{"compound": "TaON(0001) surface", "space_group": "R-3m", "method": "r2SCAN+D4", "surface energy [J/m²]": 0.1}
{"compound": "cesium magnesium hydride Cs3MgH5", "space_group": "P4/mmm", "method": "PET-MAD, harmonic (on a structure that the potential relaxed and DFT didn't)", "lowest optical phonon at Γ (negative if imaginary) by a learned potential [cm⁻¹]": 30, "highest phonon at Γ without the LO shift by a learned potential [cm⁻¹]": 1068, "lowest phonon among the waves that double the cell (negative if imaginary) by a learned potential [cm⁻¹]": 19, "most imaginary phonon (negative, or 0 if there is none) by a learned potential [cm⁻¹]": 0, "top of the phonon spectrum by a learned potential [cm⁻¹]": 1115, "mean phonon frequency by a learned potential [cm⁻¹]": 441}
{"compound": "intermetallic Rh2Ga3(01-11) surface", "space_group": "P-3m1", "method": "PET-MAD, on a structure that it relaxed and DFT didn't", "adsorption energy of C by a learned potential, which relaxed the structure [eV]": 3.33, "adsorption energy of CH3 by a learned potential, which relaxed the structure [eV]": 0.63, "adsorption energy of C less that of CH3 by a learned potential, which relaxed the structure [eV]": 2.70}
{"compound": "SiO2: α-quartz with 1 N and 2 Si added, and 1 O removed, in charge state −1, structure cc70b4", "method": "DFT (r2SCAN)", "energy from the start [eV]": -6.96}
{"compound": "sodium lutetium titanium oxide NaLuTiO4", "space_group": "P-421m", "method": "r2SCAN+rVV10", "formation energy [eV per atom]": -3.3}
{"compound": "bismuth indium oxide BiInO3", "space_group": "Pnma", "method": "DFT (r2SCAN)", "density [g/cm³]": 8.99, "energy above competing phases [meV/atom]": 36, "cohesive energy [eV/atom]": 4.17}
{"compound": "sodium rhenium nitride NaReN2", "space_group": "R3m", "system": "(0001) face, alternate slab termination", "method": "DFT (r2SCAN)", "remark": "may be polar", "surface energy [J/m²]": 2.5}
{"compound": "scandium beryllium aluminum carbide ScBe3AlC3", "space_group": "R3m", "system": "(11-20) face", "method": "DFT (r2SCAN)", "surface energy [J/m²]": 2.3}
{"compound": "Pt2SmB2C", "space_group": "I4/mmm", "method": "DFT (r2SCAN)", "volume [Å³ per atom]": 13}
{"compound": "Tl primary knock-on atom in GaAs strained by −1.72%", "method": "PBEsol Born-Oppenheimer dynamics", "displacement threshold [eV]": 8.60}
{"compound": "Al2AsSb on Ge3Sn at −1.2% strain, anion first", "method": "DFT-PBEsol", "size of the barrier's strain [%]": 1.62}
{"compound": "sodium actinium sulfide NaAcS2", "space_group": "I41/amd", "method": "DFT-PBEsol", "net magnetic moment [μB per atom]": 0.0}
{"compound": "zirconium aluminum antimonide Zr3Al5Sb2", "space_group": "Cmmm", "system": "(010) face", "method": "DFT (r2SCAN)", "work function [eV]": 4.3}
{"compound": "Ac2PoO2", "space_group": "I4/mmm", "method": "r2SCAN+rVV10", "bulk modulus [GPa]": 66, "shear modulus [GPa]": 36, "Young's modulus [GPa]": 90}
{"compound": "HO–Si–Si–OH surface dimer", "method": "VASP (PBE, initial state)", "O 1s shift [eV]": -0.02, "Si 2p shift of the left atom [eV]": 0.47}
{"compound": "CsCl-type PdMg(111) surface", "space_group": "Pm-3m", "method": "DFT (r2SCAN)", "surface energy [J/m²]": 1.4}